Simulation summary

compound  method  remark  ρ [g/cm^3]  Young's modulus E [GPa]  average cation coordination  bond length averaged over all bonds [Å]  formation energy E_f [eV per atom]
amorphous HZO (Hf:Zr = 91:9)  r2SCAN+rVV10  a learned potential made the glass  9.091  147  6.38  2.103  -3.72